First-principles data

[DFT-r2SCAN] Cu2ScInO4 (P-3m1, #164), at 300 kelvin: lattice thermal conductivity within one 100 nm grain (a) = 9.7 W/(m K), lattice thermal conductivity within one 100 nm grain (b) = 9.7 W/(m K), lattice thermal conductivity within one 100 nm grain (c) = 12 W/(m K)